PBEsol predicts that Hf/Pd(100) (single adatom) has a shortest interatomic distance to Pd at the equilibrium adsorption site (lowest in energy) of 2.45 angstrom, a height above the topmost atom of the clean surface at the most stable adsorption site of 1.48 angstrom, a net atomic charge from Bader analysis at the most stable site of 1.41 e and an abs(ms) of the adatom from Hirshfeld partitioning, lowest-energy adsorption site of 0.00 μB.
PBEsol predicts that Re on Ta's site at the 1/2⟨111⟩ screw dislocation in Ta (space group Im-3m) (Burgers vector 1/2⟨111⟩, line along ⟨111⟩, one defect per 8.5 Å of line) has a Re nearest-neighbour distance at the dislocation core of 2.72 angstrom, a q_Löwdin(Re) at the dislocation core of 0.19 e, a separation between the most favourable binding site and the centre of the dislocation core of 5.8 angstrom and a Voronoi excess volume of its most favourable core site before segregation of -0.3 %.